Simulation summary

ωB97X-D3(BJ) gives the transition state of the gas-phase ligand exchange Ru(CH3)Cp(CO)2 + Al(CH3)3 → Ru(CH3)2(CO)2 + Al(CH3)2Cp (S = 0 pathway, step 1 of 2) a distance between the Al and C atoms that become bonded in the reaction of 2.45 Å and a MBO(Al–C) for the bond formed during the reaction of 0.30.